Calculations on the band of the O-H stretch of OH bonded to Si (2 modes per cell) at the reacting site before the step O-H* + SiH3(NiPr2) → O-SiH3* + HNiPr2 on α-cristobalite SiO$_{2}$(101) surface with 4.9 single silanol groups per nm² (1.6 nm² cell) with DFT-PBEsol yield an avg. bond length (stretching bonds) of 0.979 Å.